We ran DFT (LDA) on rutile molybdenum(IV) oxide (remark: doubtful: it includes the strain energy of another functional's geometry) and found that its formation energy is -2.12 eV per atom. Experimentally, MoO2 (P42/mnm) has a formation enthalpy of -130 kcal/mol (tetragonal, TiO2 type, 298 K).

We ran DFT (r2SCAN) on Cd4Zn4Te3S5 (Cm, No. 8) (remark: doubtful: it includes the strain energy of another functional's geometry) and found that its formation energy is -0.70 eV per atom.

We ran PET-MAD-S 1.6 (machine-learned potential) on Cu2ZnGeTe2Se2 (Fmm2) and found that its formation energy is -0.32 eV per atom.

We ran DFT (r2SCAN) on Ca3MgC6 (Pm, No. 6) and found that its formation energy is -0.22 eV per atom.

When Zr3Sn (Pmmn) is calculated with DFT-PBEsol, the formation energy is -0.40 eV per atom.

We ran r2SCAN+rVV10 on Co4Pd3 (P3m1, No. 156) (remark: doubtful: it includes the strain energy of another functional's geometry) and found that its formation energy is 0.07 eV per atom.

We ran DFT-PBEsol on SnSi3CGe3 (Pmm2) and found that its formation energy is 0.24 eV per atom.

When La6AlCrO2 (Fm-3m, No. 225) is calculated with MS0, the formation energy is -1.20 eV per atom.

When 6H-barium metatitanate is calculated with r2SCAN+D3(BJ)-ATM, the formation energy is -3.45 eV per atom. Measurements on BaTiO3 (P4mm) find a formation enthalpy of -397.6 kcal/mol (298 K).

When Ta5Nb4Pd (P4/mmm, No. 123) is calculated with DFT (r2SCAN), the formation energy is -0.05 eV per atom.

We ran PET-OMAD-S (machine-learned potential) on Hf3ZrRh2 (P4/mmm) and found that its formation energy is -0.59 eV per atom.

We ran DFT (LDA) on Pd2Te2SeS (P21, No. 4) (remark: doubtful: it includes the strain energy of another functional's geometry) and found that its formation energy is -0.19 eV per atom.

When Hf6CrSn2 (P-62m) is calculated with DFT-PBEsol, the formation energy is -0.28 eV per atom.

We ran hybrid DFT (HSE06) on ZrTiGe (Ima2, No. 46) (remark: doubtful: it includes the strain energy of another functional's geometry) and found that its formation energy is -0.68 eV per atom.

When ScHfTi2Sb2 (I4mm, No. 107) is calculated with DFT-PBEsol, the formation energy is -0.66 eV per atom.

When β-potassium tetrahydridoborate is calculated with DFT-PBEsol, the formation energy is -0.40 eV per atom. Measurements on KBH4 (Fm-3m) find a formation enthalpy of -227.4 kJ/mol (298 K).

When ScZr4In (Cmmm, No. 65) is calculated with DFT (r2SCAN), the formation energy is -0.20 eV per atom.

When NiBi2O6 (P42/mnm, No. 136) is calculated with DFT-PBEsol, the formation energy is -0.85 eV per atom.

When Ca2MgTl4Al2 (C2/m) is calculated with DFT (LDA), the formation energy is -0.24 eV per atom.

When Sc2IrCo (Fm-3m, No. 225) is calculated with DFT (LDA) (remark: doubtful: it includes the strain energy of another functional's geometry), the formation energy is -0.73 eV per atom.

We ran BEEF-vdW on PdCoNiAuIn6 (Pm) (remark: doubtful: it includes the strain energy of another functional's geometry) and found that its formation energy is -0.10 eV per atom.

We ran DFT (LDA) on a two-dimensional crystal of HfZrSSe3 (Cm, No. 8) (1-layer-thick film) (remark: doubtful: it includes the strain energy of another functional's geometry) and found that its formation energy is -1.37 eV per atom.

When Ta4Mn6NiAu (P-3m1, No. 164) is calculated with hybrid DFT (HSE06) (remark: doubtful: a missing or small moment may come from starting with too little spin, or none), the formation energy is 0.79 eV per atom.

When SrCaRuH6 (F-43m) is calculated with hybrid DFT (HSE06), the formation energy is -0.71 eV per atom.

When Hf6HgBiPb (P-6, No. 174) is calculated with DFT (r2SCAN), the formation energy is -0.11 eV per atom.

When BaAg (Pnma, No. 62) is calculated with DFT (r2SCAN), the formation energy is -0.27 eV per atom.

We ran rVV10 on a two-dimensional crystal of NbW2S3Te3 (Cm, No. 8) (1-layer-thick film) and found that its formation energy is -0.43 eV per atom.

We ran SCAN+rVV10 on orthorhombic triiron boride (remark: doubtful: it includes the strain energy of another functional's geometry) and found that its formation energy is -0.22 eV per atom.

We ran TM on LaY4Au5 (P4/mmm, No. 123) (remark: doubtful: it includes the strain energy of another functional's geometry) and found that its formation energy is -0.74 eV per atom.

When NbWSe2Te2 (Cm, No. 8) is calculated with r2SCAN+rVV10, the formation energy is -0.52 eV per atom.

We ran r2SCAN+rVV10 on Ti2MnTe6 (C2/m, No. 12) and found that its formation energy is -0.68 eV per atom.

When Ca3In4O9 (R32, No. 155) is calculated with hybrid DFT (HSE06), the formation energy is -2.10 eV per atom.